* In2AsSb [P-4m2]: LDA average volume per atom 30.6 Å3/atom
* CaCdZnSb2 [P3m1], +1% biaxial strain in the (0001) plane: GGA-PBE average volume per atom 28.3 Å3/atom